First-principles data

orthorhombic HfIrSi (space group Pnma)
functional: derived from VASP (r2SCAN) and from the RPA on formation and cohesion (on r2SCAN's orbitals)
absolute deviation of the functional's formation energy E_f from the RPA value: 0.12 eV atom⁻¹

orthorhombic MgNi3O6 (space group Cmmm)
functional: derived from VASP (r2SCAN) and from the RPA on formation and cohesion (on r2SCAN's orbitals)
absolute deviation of the functional's formation energy E_f from the RPA value: 0.12 eV atom⁻¹

cubic In7Te (space group Fm-3m)
functional: derived from ABINIT (r2SCAN) and from the RPA on formation and cohesion (on r2SCAN's orbitals)
absolute deviation of the functional's formation energy E_f from the RPA value: 0.01 eV atom⁻¹

rhombohedral Sr2AsI (space group R-3m)
functional: derived from our DFT code (r2SCAN) and from the RPA on formation and cohesion (on r2SCAN's orbitals)
absolute deviation of the functional's formation energy E_f from the RPA value: 0.04 eV atom⁻¹

Co3AlO6 (space group R3)
functional: derived from VASP (r2SCAN) and from the RPA on formation and cohesion (on r2SCAN's orbitals)
absolute deviation of the functional's formation energy E_f from the RPA value: 0.08 eV atom⁻¹

cubic La3AlO (space group Pm-3m)
functional: derived from VASP (SCAN) and from the RPA on formation and cohesion (on r2SCAN's orbitals)
absolute deviation of the functional's formation energy E_f from the RPA value: 0.07 eV atom⁻¹